First-principles data

Crystal & Space group & Functional & Remark & Total-energy difference E − E_R3c [meV atom⁻¹] \\
\hline
AgNO$_{3}$ & P2$_{1}$2$_{1}$2 & MACE-MPA-0 (machine-learned potential) & doubtful: it relaxed to a cell whose proportions differ from the given one's by over 8% & 15.35 \\